Computed values

rev-vdW-DF2 run on reaction Rh(cod)(Cp)* → Rh(cyclo[CCHCHCHCH])(cod)* + H* on Rh(111) precovered with 10.2 H per nm², 1.57 nm² cell, cod: 1,5-cyclooctadiene (remark: the barrier may be too high, as the path starts above the reactants' lowest state) finished: carbon-hydrogen distance in the activated complex (bond being broken) = 1.50 Å, absolute value of the transition-state imaginary frequency, frozen slab = 521 cm^-1, total net Bader charge of the adsorbed species in the TS geometry = 0.17 e, ZPE correction to Ea,fwd = -0.13 eV
r2SCAN run on beta-silicon nitride (P6₃/m), B-on-Si substitution neighboring interstitial H, overall spin moment 0 μB when the defect charge is 0, 1 μB when it is -1, metastable arrangement when it is -1 (remark: it has rearranged away from the named sites; one charge is never the lowest (negative U); this method missed its lab check) finished: charge-state transition level (-/0) referenced to the VBM = 4.46 eV, charge-state transition level (-/0) under the CBM = 0.53 eV